First-principles data

HISS gives tetragonal Ga3Cu4AgY2 (P-4m2, No. 115) an average DOS within approximately ±0.4 eV of the Fermi level of 0.412 states/eV per atom.
HISS gives tetragonal In2Ni3PdZr2 (P-4m2, No. 115) an average DOS within approximately ±0.4 eV of the Fermi level of 0.486 states/eV per atom.
PBEsol gives a neutral W antisite on the Nb site (W_Nb) in trigonal Co4WNb (P-3m1, No. 164) (36-atom cell) an average DOS within approximately ±0.4 eV of the Fermi level of 1.482 states/eV per atom.
LDA gives a thin (001)-oriented layer of MoSi2 (about 8 Å thick) an average DOS within approximately ±0.2 eV of the Fermi level of 0.530 states/eV per atom.